Simulation summary

Cd1 S4 Sn1 Tl2 (Pmma, no. 51) was studied in DFT-r2SCAN, where its mass that the first step takes up as O2 equals 12.5 %.